DFT results

| Formula | Space group | Method | Calculated bandgap difference (lowest direct − fundamental, DD-RSH-CAM) [eV] |
|---|---|---|---|
| LaF3 | Pm-3n, no. 223 | DD-RSH-CAM with spin-orbit coupling | 0.12 |
| BiOF | P4_2/m, no. 84 | DD-RSH-CAM with spin-orbit coupling | 0.00 |
| BPS4 | P-42c | DD-RSH-CAM | 0.10 |
| YBeSiBO6 | P-1 | DD-RSH-CAM with spin-orbit coupling | 0.03 |
| NbO2F | R-3m, no. 166 | DD-RSH-CAM with spin-orbit coupling | 0.00 |
| AcS2 | C2/m | DD-RSH-CAM with spin-orbit coupling | 0.55 |
| Cs2Mg2Be3F12 | P2_13, no. 198 | DD-RSH-CAM with spin-orbit coupling | 0.02 |